[DFT (r2SCAN)] Zr3In4 (space group P4/mbm): formation energy = -0.24 eV/atom
[HISS] (10-10) Y₂FeCo₃ surface (space group P6₃/mmc, No. 194), 13.2 Å film (remark: doubtful: the cells may be in different spin or electronic states, so their differences needn't come from the stated change): work function = 2.73 eV